DFT results

[r2SCAN] SmRu4B4 (space group I41/acd): absorption of a small sphere in water (400 to 700 nm) = 12 μm²/μm³, absorption of a small sphere in water (700 to 1350 nm) = 3.4 μm²/μm³
[r2SCAN] Pd3Au2Sn (space group Cmmm): absorption of a small sphere in water (400 to 700 nm) = 22 μm²/μm³, absorption of a small sphere in water (700 to 1350 nm) = 5.3 μm²/μm³